Simulation summary

With r2SCAN molecular dynamics, we obtain for one impact of a neutral 5 eV F atom on amorphous SiO2 with a free OH surface concentration of 1.4 × 10¹⁴ cm⁻² (incident along the normal, aimed at a point 0.1 Å from the highest Si atom, on a line that passes 1.28 Å from O at the top and 1.96 Å from H 0.1 Å above the top, slab at 0 K, depths below the host's highest atom, negative above it) (remark: the total energy wasn't well conserved; one trajectory, not a mean; a learned potential made the glass) a potential energy gain after 1.3 fs of -0.12 eV, a potential energy gain after 9.9 fs of -0.35 eV, a potential energy gain after 18.5 fs of -0.20 eV, a potential energy gain after 28 fs of 0.89 eV, a potential energy gain after 34 fs of 1.88 eV and a potential energy gain after 47.5 fs of 1.46 eV.
Calculations on the band of the bend of CH bonded to two C and Co (the 6th highest in wavenumber of 6 such; 5 modes per cell) at the reacting site after the step CoCp(CO)2 → Co(C5H5)(CO)* + CO* on bare Mo(110) (1.1 nm² cell) with DFT (PBEsol) (remark: not checked against measurements; the product may have lower forms) yield an out-of-plane IR intensity per cell of 30 km/mol.